formula, space group, system, theory, remark, result
NiCoSi2, Pmm2, "(110) surface, 4.3-Å-thick slab", DFT (LDA), -, work function 5.05 eV
Ta2VB6, R-3m, "Nb substituting for V, 1 in 4", DFT-r2SCAN, -, density of states within about 0.4 eV of the Fermi level 0.363 states/eV per atom
beta-Si3N4, -, "neutral vacant Si site, Si-rich case, periodic cell with 28 atoms", DFT-PBEsol, -, formation energy 11.92 eV
BaCaF4, R-3m, "(11-20) surface, 4.1 Å film", PBE0@PBE, -, calculated band gap 8.45 eV
CoRh, Pmmn, "(100) surface, 9.1-Å-thick slab", DFT-r2SCAN, doubtful, work function 4.47 eV
AlGa2PAs2, P3m1, -, SCAN, doubtful: it includes the strain energy of another functional's geometry, formation energy -0.48 eV/atom
ordered Sn0.75Ge0.25O2, Cmmm, -, HSE06@PBE, -, calculated widest gap near the Fermi level 2.768 eV; calculated gap between filled and empty levels 2.768 eV
tetragonal TiPbO3, P4mm, "Pb-site Ba, 1/6 substitution", DFT-PBEsol, doubtful, lattice constant c 4.178 Å; change in volume per atom -0.626 %
ordered Cd0.25Zn0.75O, P3m1, "Zn-site Al (site 1 of 6), 16.7% Al-doped", PW91, -, calculated gap between filled and empty levels 0.000 eV
Zn2PI, R3m, -, PBE+D3(BJ), -, formation energy -0.35 eV/atom
LuScSbBi, R3m, -, DFT-PBE, -, lattice constant a 4.283 Å; lattice constant c 21.01 Å
In3Al2P3As2, Cm, -, PET-OMat-S (machine-learned potential), -, volume 25.1 Å³/atom
tetragonal gamma-AlLiO2, -, "(001) surface, 9.4-Å-thick slab", rigid-ion Morse (force field), -, surface energy 2.00 J/m2
RhVHf2, P4/mmm, "(110) surface, 9.1-Å-thick slab", DFT-r2SCAN, -, density of states within about 0.2 eV of the Fermi level 0.909 states/eV per atom
r-BN, R3m, "freestanding sheet, 2-layer slab", LDA (VWN), -, mean electron effective mass 0.50 m_e
GaScO3, C2/m, -, SevenNet-0 (machine-learned potential), -, formation energy -2.75 eV/atom